DFT results

Co1 Pd5 in No. 155 | OFR2 | magnetic moment per atom 0.62 Bohr magnetons per atom